Task: estimate the SCAN+rVV10 result for TiTaAl in P63/mmc (remark: doubtful: it includes the strain energy of another functional's geometry).
Answer: ΔEf -0.33 eV atom⁻¹

Task: estimate the N12 result for Sc2Pd5PtSi in Cm, monoclinic (remark: doubtful: it includes the strain energy of another functional's geometry).
Answer: ΔEf -0.82 eV atom⁻¹

Task: estimate the BLYP result for CaFeGe2O6 in C2/c, monoclinic (remark: doubtful: it includes the strain energy of another functional's geometry).
Answer: ΔEf -1.80 eV atom⁻¹

Q: What does MACE-MPA-0 (machine-learned potential) give for MnPt6Ni5 in P2/m?
A: The ΔEf is -0.17 eV atom⁻¹.

Task: estimate the LDA result for In3Bi3Se7S in R3m (remark: doubtful: it includes the strain energy of another functional's geometry).
Answer: ΔEf -0.39 eV atom⁻¹

Task: estimate the r²SCAN result for ScRuIn in P-62m, hexagonal.
Answer: ΔEf -0.41 eV atom⁻¹

Task: estimate the r2SCAN+D3(BJ) result for NbV2S6 in P-31m, trigonal.
Answer: ΔEf -1.16 eV atom⁻¹

Q: What does LDA give for Al3InPAsSb2 in Amm2, orthorhombic (remark: doubtful: it includes the strain energy of another functional's geometry)?
A: The ΔEf is -0.23 eV atom⁻¹.

Task: estimate the PET-OMat-S (machine-learned potential) result for PtPd2Au in C2/m, monoclinic.
Answer: ΔEf -0.05 eV atom⁻¹

Q: What does vdW-DF2 give for Ag4CuIn in P3m1, trigonal (remark: doubtful: it includes the strain energy of another functional's geometry)?
A: The ΔEf is 0.20 eV atom⁻¹.

Q: What does LDA give for AgZnPS2O2 in C2, monoclinic (remark: doubtful: it includes the strain energy of another functional's geometry)?
A: The ΔEf is -1.11 eV atom⁻¹.

Task: estimate the WC result for Mg2NiAl3 in P63/mmc, hexagonal (remark: doubtful: it includes the strain energy of another functional's geometry).
Answer: ΔEf -0.24 eV atom⁻¹

Task: estimate the HSE result for MoNiP in Pnma, orthorhombic (remark: doubtful: it includes the strain energy of another functional's geometry).
Answer: ΔEf -0.57 eV atom⁻¹

Q: What does SCAN+rVV10 give for Hf4Ti2Si3Ge in Amm2, orthorhombic?
A: The ΔEf is -0.80 eV atom⁻¹.

Q: What does GGA-PBEsol give for Bi2YInO6 in Pc?
A: The ΔEf is -1.96 eV atom⁻¹.

Task: estimate the r²SCAN result for TiVO4 in Imm2.
Answer: ΔEf -2.94 eV atom⁻¹

As measured, NiSe2 (Pa-3) has a formation enthalpy of -108.78 kJ/mol.
Q: What does MS-PBEl give for marcasite-type NiSe2 (remark: doubtful: it includes the strain energy of another functional's geometry)?
A: The ΔEf is -0.15 eV atom⁻¹.

Task: estimate the r2SCAN+rVV10 result for Rb2ThPbS4 in P2/m, monoclinic (remark: doubtful: it includes the strain energy of another functional's geometry).
Answer: ΔEf -1.70 eV atom⁻¹

Task: estimate the MACE-MPA-0 (machine-learned potential) result for Rb4IrO4 in I4/m, tetragonal (remark: not the ground state).
Answer: ΔEf -1.28 eV atom⁻¹

Q: What does SCAN+rVV10 give for Fe2RuB3 in R32, rhombohedral?
A: The ΔEf is -0.11 eV atom⁻¹.

Task: estimate the r2SCAN+D3(BJ) result for Bi2Sb2S3Te3 in Pm, monoclinic.
Answer: ΔEf -0.26 eV atom⁻¹

Task: estimate the PET-OMat-S+D3(BJ) (machine-learned potential) result for GeSbSe3 in R-3.
Answer: ΔEf -0.25 eV atom⁻¹

Q: What does vdW-DF2 give for HfZrO in P3m1 (remark: doubtful: it includes the strain energy of another functional's geometry)?
A: The ΔEf is -1.84 eV atom⁻¹.

Task: estimate the HSE result for YTaN2O in Pmc21, orthorhombic.
Answer: ΔEf -2.08 eV atom⁻¹

Q: What does HSE give for Mg2Zn5Hg3S6Se4 in C2?
A: The ΔEf is -0.80 eV atom⁻¹.

Q: What does r²SCAN give for K2Mg2CuAgSe4 in P-1, triclinic?
A: The ΔEf is -1.07 eV atom⁻¹.

Task: estimate the LDA result for Sc4Mo4B5C in P1 (remark: doubtful: it includes the strain energy of another functional's geometry).
Answer: ΔEf -0.27 eV atom⁻¹

As measured, Ir3Si (I4/mcm) has a formation enthalpy of -36.7 kcal/mol (298 K).
Task: estimate the GGA-PBEsol result for Ir3Si in I4/mcm.
Answer: ΔEf -0.40 eV atom⁻¹

Task: estimate the r²SCAN result for Hf3N in P6322, hexagonal.
Answer: ΔEf -1.05 eV atom⁻¹

Task: estimate the PET-OMAD-S (machine-learned potential) result for ordered Rb0.2Na0.8I in C2/m, monoclinic.
Answer: ΔEf -1.41 eV atom⁻¹

In experiments on CdI2 (phase not stated), the formation enthalpy is -48 kcal/mol (298 K).
Q: What does PET-MAD-S 1.6+D3(BJ) (machine-learned potential) give for 12H-CdI2 in P-3m1?
A: The ΔEf is -0.96 eV atom⁻¹.

Q: What does r2SCAN+rVV10 give for Ir4AlIn2Sn3 in P2/m, monoclinic?
A: The ΔEf is -0.34 eV atom⁻¹.